| Crystal | Space group | Case | Functional | Remark | Result | experiment |
|---|---|---|---|---|---|---|
| rock-salt SnTe | Fm-3m | (110) surface, 4.5 Å film | MACE-MPA-0 (machine-learned potential) | - | surface energy per unit area 0.13 J/m^2 | - |
| CuAuSn | - | (001)-oriented film, thickness of about 13 Å, with substitution of the outermost Sn by Sb | PBE | - | E_vac − E_F 4.72 eV | - |
| Y2PCl3 | P4/mmm | neutral vacancy on the chlorine sublattice (VCl) (4-fold site), 24-atom supercell | PBEsol | doubtful | electronic DOS in a window of about ±0.4 eV centered on the Fermi energy 0.381 states/eV per atom | - |
| wurtzite zinc(II) sulfide | P63mc | - | PBE | - | theoretical smallest direct gap 2.283 eV | band gap 3.91 eV (2H, 2 K, gap at Gamma) |
| ordered PbS0.5Se0.5 (010) | C2/m | 10.5-Å-thick slab | LDA | - | E_vac − E_F 4.60 eV | - |
| ordered Sn0.0625Si0.4375Ge0.5 | P1 | substitutional arsenic impurity at the germanium site (AsGe) (site 8 of 8), site fraction 1/16 | PBE | - | unit-cell edge length a 4.041 angstrom; length of lattice vector b 6.935 angstrom; length of lattice vector c 13.86 angstrom; average distance from the dopant site to its 4 nearest neighbors 2.465 angstrom; ΔV_atom/V_atom 0.262 % | - |
| AgNiAl | I4mm | (110) surface, 10.6 Å film | SevenNet-0 (machine-learned potential) | - | surface energy per unit area 1.28 J/m^2 | - |
| alpha-lithium metaaluminate (11-20) | R-3m | 8.4-Å-thick slab | PBE | - | surface energy per unit area 1.96 J/m^2 | - |
| MgZnO2 | C2/m | N substituting for O (next to 3 Mg and 3 Zn), 1 in 16 | PBEsol | - | unit-cell edge length a 9.974 angstrom; length of lattice vector b 3.007 angstrom; length of lattice vector c 5.188 angstrom; average distance from the dopant site to its 6 nearest neighbors 2.107 angstrom; ΔV_atom/V_atom 0.339 % | - |
| ordered In0.5Ga0.5Se | P-6m2 | neutral selenium antisite on the gallium site (SeGa), 32-atom supercell | HSE06@PBE | - | theoretical energy gap between occupied and unoccupied states 0.691 eV; total magnetization of the cell 1 Bohr magnetons; maximum local spin moment 0.221 Bohr magnetons | - |
| TiNiSi2 (100) | Pmn21 | 3.8-Å-thick slab | LDA | - | E_vac − E_F 4.71 eV | - |
| CdPbSSe (11-20) | R3m | 4.1-Å-thick slab | HSE06@PBE | - | theoretical band gap E_g 2.58 eV | - |